formula & symmetry & case & functional & remark & result \\
\hline
orthorhombic Bi$_8$PdZnRh$_2$ & Pmmm & - & hybrid DFT (HSE06) & - & DOS near E$_F$ (about ±0.4 eV) 0.338 states/eV per atom \\
monoclinic nickel gallium sulfide & C2/m & -1.5% equibiaxial strain in (001) & rev-vdW-DF2 & - & DOS near E$_F$ (about ±0.4 eV) 0.289 states/eV per atom; largest on-site spin moment 0.948 Bohr magnetons; E$_{strained}$ − E$_{unstrained}$ 4.158 meV per atom; average in-plane normal stress (+ tensile, − compressive) -2.171 GPa \\
orthorhombic CrCu$_2$SiSe$_4$ & Pmn2$_1$ & +2.4% equibiaxial strain in (100) & vdW-DF2 & - & DOS near E$_F$ (about ±0.4 eV) 0.390 states/eV per atom; spin polarization near the Fermi level 97.73 %; largest on-site spin moment 3.595 Bohr magnetons \\
orthorhombic Ni$_2$RhCr & F222 & +1.2% equibiaxial strain in (001) & DFT (r2SCAN) & doubtful & DOS near E$_F$ (about ±0.4 eV) 1.174 states/eV per atom; largest on-site spin moment 2.759 Bohr magnetons; average in-plane normal stress (+ tensile, − compressive) 3.271 GPa \\